First-principles data

compound  symmetry  functional  result
CrMn  Pm$\bar{3}$m  r2SCAN  ε$_2$^inter(3 eV) 16; ε$_2$^inter(5 eV) 11
La$_4$C$_2$Cl$_5$  Immm  r2SCAN+rVV10  ε$_2$^inter(0.5 eV) 6.4; ε$_2$^inter(0.75 eV) 0.90; ε$_2$^inter(1 eV) 1.7; ε$_2$^inter(1.25 eV) 2.6; ε$_2$^inter(1.5 eV) 1.8; ε$_2$^inter(2 eV) 2.9
MgRu6As4  P-6m2  r2SCAN  ε$_2$^inter(3 eV) 15; ε$_2$^inter(5 eV) 11
Pt$_5$AgGe  P4/mmm  r2SCAN  ε$_2$^inter(3 eV) 12; ε$_2$^inter(5 eV) 5.9
Ca$_2$MgGeN  P4/mmm  r2SCAN  ε$_2$^inter(0.5 eV) 13; ε$_2$^inter(0.75 eV) 13; ε$_2$^inter(1 eV) 7.5; ε$_2$^inter(1.25 eV) 3.9; ε$_2$^inter(1.5 eV) 1.9; ε$_2$^inter(2 eV) 2.8
Y$_3$Cu$_4$Zn$_4$  Immm  r2SCAN  ε$_2$^inter(3 eV) 4.4; ε$_2$^inter(5 eV) 6.5
SrZn$_6$Al$_4$  P$\bar{6}$m2  r2SCAN  ε$_2$^inter(0.5 eV) 127; ε$_2$^inter(0.75 eV) 91; ε$_2$^inter(1 eV) 65; ε$_2$^inter(1.25 eV) 86; ε$_2$^inter(1.5 eV) 57; ε$_2$^inter(2 eV) 32
Ni$_2$PtGe  P4/mmm  r2SCAN  ε$_2$^inter(3 eV) 13; ε$_2$^inter(5 eV) 8.4
YbGa$_4$  I4/mmm  r2SCAN  ε$_2$^inter(3 eV) 27; ε$_2$^inter(5 eV) 5.8
CsRbAu$_2$Hg$_2$  P$\bar{3}$m1  r2SCAN  ε$_2$^inter(0.5 eV) 11; ε$_2$^inter(0.75 eV) 2.7; ε$_2$^inter(1 eV) 1.4; ε$_2$^inter(1.25 eV) 0.95; ε$_2$^inter(1.5 eV) 0.89; ε$_2$^inter(2 eV) 2.6
Ru$_2$Rh  Cmcm  r2SCAN  ε$_2$^inter(0.5 eV) 166; ε$_2$^inter(0.75 eV) 107; ε$_2$^inter(1 eV) 77; ε$_2$^inter(1.25 eV) 60; ε$_2$^inter(1.5 eV) 52; ε$_2$^inter(2 eV) 51
Hf2IrPd  C2/m  r2SCAN  ε$_2$^inter(3 eV) 13; ε$_2$^inter(5 eV) 13